| Crystal | System | Theory | Remark | E_a from the adsorbed reactant [eV] |
|---|---|---|---|---|
| the reaction Al(CH2CHCH2)(N(CH3)2)* → Al(N(CH3)2)* + CH2CHCH2* on Al-terminated NiAl(100) | - | rev-vdW-DF2 | this method missed its lab check | 0.79 |
| the reaction Al(CH3)3* → Al(CH3)2* + CH3* on Mo(321) precovered with 6.3 Br per nm² | 1.11 nm² cell | RPBE//rev-vdW-DF2 | an adsorbed state may be short-lived; the reactant is unbound in this method, so this means little | 0.06 |
| reaction Ir(EtCp)(chd)* → Ir(EtCp)* + chd* on Ir(111) precovered with 5.0 O per nm² | 1.61 nm² cell, chd: 1,3-cyclohexadiene | RPBE//rev-vdW-DF2 | an adsorbed state may be short-lived; the path may rise further; only an estimate, as no saddle converged; the reactant is unbound in this method, so this means little | 0.45 |
| Al(CH₃)₂Cl* → Al(CH₃)₂* + Cl* step on Al-terminated RuAl(100) at an acetylacetonate (acac) precoverage of 2.5 nm⁻² | 1.61 nm² cell, acac: acetylacetonate | rev-vdW-DF2 | this method missed its lab check on clean surfaces' barriers; the saddle has no imaginary mode on a rigid slab | 1.07 |
| reaction Rh(cod)(Cp)* → Rh(Cp)* + cod* on Rh(211) precovered with 1.1 (Cp) per nm² | 1.78 nm² cell, cod: 1,5-cyclooctadiene | r2SCAN+rVV10//rev-vdW-DF2 | the same calculation in rev-vdW-DF2 missed its lab check on clean surfaces' barriers; an adsorbate's ring lies on the surface, and has nearly left its metal; DFT didn't follow the whole path; the slab's lower magnetic state isn't used | 0.71 |
| CH₃CH(CH₃)OH* dissociation to CH₃CH(CH₃)O* + H* on CH₂CHCHCH₂/Ru(0001) with 2.0 CH₂CHCHCH₂ species/nm² | slab cell with a surface area of 1.02 nm² | RPBE//rev-vdW-DF2 | the reactant is unbound in this method, so this means little | 0.71 |
| reaction ZrHF₃* → ZrF₃* + H* on Al-terminated D023-ZrAl₃(110) | - | RPBE//rev-vdW-DF2 | - | 0.60 |
| SiH₄* dissociation to SiH₃* and H* on the Ni/Si-terminated NiSi(111) surface at a preadsorbed CH₂CHCH₂ coverage of 1.7 nm⁻² | slab cell with a surface area of 1.16 nm² | RPBE//rev-vdW-DF2 | it may split as it lands; the reactant is unbound in this method, so this means little | 0.09 |
| reaction TiCpCl3* → Ti(cyclo[CCHCHCHCH])Cl3* + H* on Si-terminated C54-TiSi2(111) precovered with 17.6 Ti per nm² | slab cell with a surface area of 1.36 nm² | optB88-vdW//rev-vdW-DF2 | the same calculation in rev-vdW-DF2 missed its lab check on clean surfaces' barriers; the program warned about an electronic state; an adsorbed state may be short-lived; it may split as it lands; only an estimate, as no saddle converged; further bonds break past the saddle | 0.53 |
| CHCHCCC(ads) → C₂H₂(ads) + CCC(ads) on mixed-terminated (Co/Si) CoSi₂(110) | - | RPBE//rev-vdW-DF2 | a much lower path may exist | 2.01 |
| reaction iPr-amd* → CH3CH(CH3)NCCH3* + CH3CH(CH3)N* on Al/Cu-terminated θ-CuAl2(101) | iPr-amd: N,N'-diisopropylacetamidinate | optB88-vdW//rev-vdW-DF2 | the same calculation in rev-vdW-DF2 missed its lab check | 1.12 |